{"compound": "SiI4 on the silicon-terminated (021) surface of C49-phase TiSi2 (lattice parameters a < c < b)", "method": "r2SCAN+rVV10//rev-vdW-DF2", "remark": "the same calculation in rev-vdW-DF2 missed its lab check on binding energies; some starts fell apart, so it may be short-lived", "harmonic ΔG_ads at 200 °C, 10 Pa [eV]": 0.72, "harmonic ΔG_ads at 300 °C, 10 Pa [eV]": 0.99, "harmonic ΔG_ads at 400 °C, 10 Pa [eV]": 1.24}